First-principles data

HSE06 predicts that orthorhombic ZnInO(PO4) (No. 62) has an ω_max(Γ) in HSE06 without LO-TO splitting of 1162 cm-1.